First-principles data

1. La3Al (space group Pm-3m): PBEsol logarithmic average phonon frequency ω_log 7.4 meV, clean-limit London penetration depth 72 nm, intrinsic coherence length ξ0 16 nm, superconducting gap variation over the Fermi surface 20 %, λep⟨(ħω)²⟩ 124 meV²